DFT results

[r2SCAN+SOC] ordered Ta0.5Nb0.5C(001) slab [I41/amd, No. 141], thickness t = 6.7 Å (remark: doubtful: it includes the strain energy of another functional's geometry): surface energy γ = 1.61 J/m2
[mBEEF] ordered Ga0.5Al0.5As(100) slab [Imm2, No. 44], thickness t = 9.3 Å (remark: doubtful: it includes the strain energy of another functional's geometry): surface energy γ = 0.27 J/m2
[HSE06] CuCoTi6(100) slab [I4/mmm, No. 139], thickness t = 10.5 Å (remark: doubtful: it includes the strain energy of another functional's geometry): surface energy γ = 1.93 J/m2
[PBEsol] CsCl2(100) slab [I4/mmm, No. 139], thickness t = 9.4 Å: surface energy γ = 0.22 J/m2
[PET-OMAD-S (machine-learned potential)] BaHOCl [Pnma], (010) surface, 4.8 Å film: surface energy γ = 0.19 J/m2
[HSE06] AlB2-type CrB2 [P6/mmm], (10-11) surface, 3.9 Å film (remark: doubtful: it includes the strain energy of another functional's geometry): surface energy γ = 2.53 J/m2
[HSE06] HfTlS2F(010) slab [P21/m, No. 11], thickness t = 12.7 Å: surface energy γ = 0.45 J/m2
[PET-OMat-S (machine-learned potential)] ordered W0.75Mo0.25(100) slab [I4/mmm, No. 139], thickness t = 6.7 Å: surface energy γ = 3.12 J/m2
[r2SCAN] ZnCaOS(11-20) slab [P63mc, No. 186], thickness t = 3.7 Å: surface energy γ = 0.74 J/m2
[LDA] wurtzite LiBr [P63mc], (10-10) surface, 14.3 Å film (remark: doubtful: it includes the strain energy of another functional's geometry): surface energy γ = 0.26 J/m2
[PBEsol] Mg6S5Se(010) slab [C2/m, No. 12], thickness t = 16.6 Å: surface energy γ = 1.06 J/m2
[HSE06] Zn2Mg2Sr(100) slab [I4/mmm, No. 139], thickness t = 11.0 Å (remark: doubtful: it includes the strain energy of another functional's geometry): surface energy γ = 0.75 J/m2